{"compound": "α-quartz SiO2", "space_group": "P3221", "system": "F on O's site next to F on O's site, charge +1, spin 1/2, about C1 symmetry, nucleus: Si with 3 O at 1.59 to 1.60 Å, with the most spin", "method": "PBEsol on HSE06 geometries", "remark": "this charge is never the stable one", "net spin on the atom (in its Voronoi cell) [electrons]": 0.379}
{"compound": "low-density a-InGaZnO₄ (ρ = 4.75 g/cm³)", "system": "In atom (bonded to 5 O and 1 H; to 5 O without the defect; 2.21 Å from the defect) at interstitial H (charge -1; as H on metal; nearest metals Zn at 1.7 Å, In at 2.2 Å, In at 2.2 Å, Ga at 2.9 Å and In at 3.3 Å)", "method": "LAK on r2SCAN geometries", "remark": "such values missed their lab check, which had only other elements; a learned potential made the glass; usually not the lowest form at this charge; includes a lasting rearrangement of the glass", "quadrupole coupling C_Q of ¹¹⁵In [MHz]": -224}